DFT-r2SCAN predicts that KAsS3 (Immm) has a formation energy from the elements of -0.58 eV atom⁻¹.
DFT-HSE06 predicts that AsInS2 (R3m) has a formation energy from the elements of -0.09 eV atom⁻¹.
DFT-PBEsol predicts that tetragonal GdAgOS (#129) has a formation energy from the elements of -2.00 eV atom⁻¹.
r2SCAN+rVV10 gives tetragonal Ni5SnS2 (#139) a formation energy from the elements of -0.36 eV atom⁻¹.
DFT-r2SCAN gives Sc4RhCu2Al (R-3m) a formation energy from the elements of -0.54 eV atom⁻¹.
HSE06+D3(BJ) gives orthorhombic Nb2MoVS8 (#25) (remark: doubtful: it includes the strain energy of another functional's geometry) a formation energy from the elements of -1.17 eV atom⁻¹.
DFT-PBEsol predicts that tetragonal LiZrNiIn (#129) has a formation energy from the elements of -0.24 eV atom⁻¹.
DFT-r2SCAN gives hexagonal Pb4CdTe5 (#187) a formation energy from the elements of -0.37 eV atom⁻¹.
r2SCAN+SOC predicts that tetragonal TaVMoGa4 (#119) has a formation energy from the elements of -0.16 eV atom⁻¹.
DFT-HSE06 predicts that rhombohedral Cs3K2AgSb2 (#166) has a formation energy from the elements of -0.47 eV atom⁻¹.
DFT-r2SCAN predicts that orthorhombic Ag2CdSiTe4 (#40) has a formation energy from the elements of -0.12 eV atom⁻¹.
PET-OMat-S (machine-learned potential) predicts that tetragonal CoRu2Cu (#123) has a formation energy from the elements of 0.27 eV atom⁻¹.